At the DFT-r2SCAN level, substitutional zinc on the germanium site (Zn_Ge) (next to 1 Ge, 4 Hf and 4 Ta) in Hf2Ta3Ge4 in P21/c, No. 14 (1/16 substitution) shows a lattice constant a of 6.944 Å, a lattice constant b of 6.940 Å, a lattice constant c of 6.807 Å, a mean distance from the doped site to its 9 nearest neighbours of 2.751 Å and a change in volume per atom of -0.165 %.
According to BEEF-vdW, SrCu4Ga4 (101) in I4/m, No. 87 (slab thickness = 7.9 Å) (remark: doubtful: it includes the strain energy of another functional's geometry) has a surface energy of 0.83 J/m².
According to HLE17, Br substituting for I in a sheet of ZrS2I2 (1 in 12) has an electron affinity of 5.97 eV.
At the DFT-PBEsol level, ordered Ba0.5Sr0.5Te (110) in P4/mmm, No. 123 (slab thickness = 6.8 Å) shows an ionization potential of 4.39 eV.
At the r2SCAN+SOC level, W2Al (11-20) in P-3m1, No. 164 (slab thickness = 13.3 Å) shows a work function of 4.91 eV.
According to r2SCAN+SOC, a neutral gold vacancy (V_Au) (next to 3 As) in Ba2Au2SnAs in P-6m2, No. 187 (cell size N_atoms = 24) has a density of states within about 0.4 eV of the Fermi level of 0.531 states/eV per atom.
According to DFT-PBEsol, the (001) surface of CrCu8 in I4/mmm (7.3 Å film) has a surface energy of 1.83 J/m².
At the DFT-r2SCAN level, Ag2Cu5 in I4/mmm shows a volume of 13.1 Å³ per atom.
At the DFT-HSE06 level, substitutional gold on the silver site (Au_Ag) in Ag2HgSnSe2Te2 in C2, No. 5 (1/8 substitution) shows a theoretical widest gap near the Fermi level of 0.433 eV and a theoretical gap between filled and empty levels of 0.433 eV.
At the WC level, BeZnTe2 (110) in I-42d, No. 122 (slab thickness = 10.3 Å) shows an electron affinity of 3.28 eV.
At the DFT-HSE06 level, substitutional sulfur on the oxygen site (S_O) (next to 1 Zn) in Sr2CoZnO2Se2 in Cm, No. 8 (1/8 substitution) shows a theoretical widest gap near the Fermi level of 2.934 eV, a theoretical gap between filled and empty levels of 2.934 eV, a net spin moment of the cell of 0.000 μB and a largest spin moment on one atom of 2.429 μB.
According to HSE12s, Se substituting for Te (site 2 of 6) in a sheet of Bi5SbS3Te6 (1 in 12) (remark: doubtful) has an ionization potential of 5.53 eV.
According to DFT-PBEsol, a neutral niobium vacancy (V_Nb) in Nb2CN in Cmc21, No. 36 (cell size N_atoms = 32) has a density of states within about 0.4 eV of the Fermi level of 0.480 states/eV per atom.
At the DFT-r2SCAN level, Ir2Ni5Ga in Fmmm, No. 69 shows an elastic Debye temperature of 391.8 K.
According to DFT-r2SCAN, Hf5Ti3Zn2 in Amm2 has a mean distance from Hf to its 12 nearest neighbours of 3.028 Å.
According to AM05, Sb substituting for Ge in La3GeSe2 in C2/m (1 in 5) has a density of states within about 0.4 eV of the Fermi level of 0.405 states/eV per atom.
At the DFT-r2SCAN level, NbCrTe5 in P21/m, No. 11 shows a longitudinal speed of sound in a polycrystal of 2.474 km/s, a transverse speed of sound in a polycrystal of 1.417 km/s and an elastic Debye temperature of 152.9 K.
According to rev-vdW-DF2, SrRuGe3 (11-20) in P63/mmc, No. 194 (slab thickness = 9.2 Å) has a work function of 4.21 eV.
At the DFT-r2SCAN level, the (010) surface of PbSbO2I in P21/m (10.6 Å film) shows an ionization potential of 5.63 eV.
According to DFT (LDA), a neutral Se vacancy (4-fold site) in a sheet of ScSe2 (36-atom cell) has a theoretical widest gap near the Fermi level of 1.482 eV and a theoretical gap between filled and empty levels of 1.482 eV.
At the PET-MAD-S 1.6+D3(BJ) (machine-learned potential) level, SrCuInSe3 in P21/m shows a shear modulus (Hill average) of 27.51 GPa, a Young's modulus (Hill average) of 70.13 GPa, a Poisson's ratio (Hill average) of 0.275, a longitudinal speed of sound in a polycrystal of 3.903 km/s, a transverse speed of sound in a polycrystal of 2.175 km/s and an elastic Debye temperature of 250.2 K.
At the DFT-HSE06 level, Zn substituting for Ga in K2LiGaF6 in Fm-3m (1 in 4) shows a net spin moment of the cell of 1 μB and a largest spin moment on one atom of 0.258 μB.
At the DFT-PBEsol level, the (10-10) surface of Li3TbBi2 in P-3m1 (8.0 Å film) shows a theoretical band gap of 0.00 eV.
At the r2SCAN+D3(BJ) level, AgAlO2 (110) in I-42d, No. 122 (slab thickness = 8.7 Å) (remark: doubtful: it includes the strain energy of another functional's geometry) shows a surface energy of 1.75 J/m².